Calculated properties

DFT-LDA run on ScNbRuRh (space group F-43m), (110) surface, 8.9 Å film finished: average DOS within approximately ±0.2 eV of the Fermi level = 0.680 states/eV per atom